| Crystal | Space group | System | Method | Remark | Result |
|---|---|---|---|---|---|
| Sn3Sb2As | I4/mmm | (100) surface, 8.5 Å film | HSE12 | - | theoretical energy gap 0.00 eV |
| RbMgAgTe2 | I-4m2 | (100) surface, 11.2 Å film | r²SCAN | - | E_vac − E_VBM 3.97 eV |
| ZnSiSb₂ | I4̄2d | (110) surface plane, 10.7 Å film | r²SCAN | - | E_vac − E_VBM 4.87 eV |
| MgGaAlO₄ | C2/m | neutral Ga vacancy defect, 42-atom cell | TASK | - | total spin moment per cell 3 μ_B; maximum local spin moment 0.580 μ_B |
| Fe₂CoB₂ | P4/mbm | (101) surface plane, 3.8 Å film | HSE06 | doubtful: it includes the strain energy of another functional's geometry | surface energy per unit area 2.82 J m⁻² |
| Mg₁₅Si | P6̄m2 | neutral interstitial Si, 48-atom cell | r²SCAN | - | maximum host-atom displacement 1.136 Å |
| InAl₂P₂Sb | I4̄m2 | (100) surface plane, 4.1 Å film | sX-LDA | - | theoretical lowest direct bandgap 1.716 eV |
| α-UO3 | P-3m1 | neutral U vacancy, 36-atom cell | PBEsol+U | - | total spin moment per cell 5.998 μ_B; maximum local spin moment 0.532 μ_B |